r2SCAN meta-GGA predicts that TiMnRuGa (F-43m) has a 3d-projected electron count per Ti site in the occupied bands of 2.9, an occupied Ti 3d band centre relative to E<sub>F</sub> of -2.28 eV, a 3d-projected electron count per Mn site in the occupied bands of 5.7, an occupied Mn 3d band centre relative to E<sub>F</sub> of -3.08 eV, a 4d-projected electron count per Ru site in the occupied bands of 7.5 and an occupied Ru 4d band centre relative to E<sub>F</sub> of -2.74 eV.
r2SCAN+rVV10 gives Rb<sub>2</sub>KCl<sub>3</sub> (Immm) a theoretical E<sub>g</sub> of 5.59 eV.